α-cristobalite SiO2(101) with 4.9 single silanols per nm², band of the bend of OH bonded to Hf (mixed with the torsion of OH bonded to Si; one mode per cell) at the reacting site after the step Hf-O-H* + AlMe3 → Hf-O-AlMe2* + CH4 (earlier: HfCl4 binds at O-H and loses Cl as HCl, then H2O replaces the grafted group's Cl with OH, releasing HCl (three times)), 1.6 nm² cell by PBEsol (remark: such values missed their lab check in r2SCAN+rVV10; the product may have lower forms; less sure, as it couples to atoms that were held) => harmonic frequency 471 cm⁻¹